First-principles data

| compound | symmetry | functional | volumetric mass density [g/cm3] | E_hull (compound itself excluded from the hull) [meV atom⁻¹] | cohesive energy per atom [eV/atom] |
|---|---|---|---|---|---|
| Cr₅VS₈ | F4̄3m | DFT-r2SCAN | 3.68 | 49 | 4.30 |